DFT results

compound & system & functional & remark & hole capture cross section by direct multiphonon emission at 150 K for the defect in charge state 0 [cm²] & hole capture cross section by direct multiphonon emission at 450 K for the defect in charge state 0 [cm²] & direct multiphonon hole capture coefficient at room temperature for the defect in charge state 0 [cm³/s] & thermal activation energy of σ_p near 300 K, hole capture by the defect in charge state 0 [eV] \\
\hline
CuAu-type GaInAs₂ & Re incorporated on the Ga sublattice (Re_{Ga}), net spin 1 μB at charge +1 and 0 μB at charge 0 & HSE06 + one-dimensional multiphonon theory & other routes probably dominate; such values missed their lab check badly, and real capture can be far faster & 1.6e-23 & 3.3e-21 & 6.5e-15 & 0.14 \\